DFT results

ωB97M-V/C-PCM//B3LYP-D4 gives the aqueous cleavage of the Sn-O bond of SnF3-OSi(OH)3 (a cluster model of a silicate of Sn) by water (3 further explicit waters, in pure water, hydrolysis) (remark: this method missed its lab check; includes the metal's uptake of water; the metal may hold too few waters; forms with a further bridge, which can be much lower, were left out) a Gibbs energy of the reactant complex relative to the separated reactants (25 °C) of -135.3 kJ/mol, a Gibbs energy of the transition state relative to the separated reactants (Sn-O breaks, 25 °C) of -73.7 kJ/mol and a Gibbs energy of the product complex relative to the separated reactants (25 °C) of -111.5 kJ/mol.